Computed values

PtCr$_6$Si in Pm$\bar{3}$; r²SCAN; net magnetic moment μ 0.00 Bohr magnetons per atom